Simulation summary

formation of CH* and C* from CHC* on the Si-terminated (021) facet of TiSi₂ in the C49 structure (axis convention a < c < b)
functional: rev-vdW-DF2
remark: not checked against measurements
reaction energy with each species adsorbed separately: -0.67 eV

OH-terminated amorphous Al₂O₃ (7.2 OH nm⁻²), S atom (bonded to H and C, and to Al of the surface) of intact adsorbed MeSH, adsorption density 0.90 nm⁻²
functional: r2SCAN ΔSCF on r2SCAN+rVV10 geometries
remark: its lab check passed, but had no case like this; one small patch, and a learned potential made the glass; the surface is metastable, as it has a lower form
binding energy Eb of the sulfur 2p3/2 level with respect to the vacuum level of the surface without adsorbates (calibrated to one measured line): 169.62 eV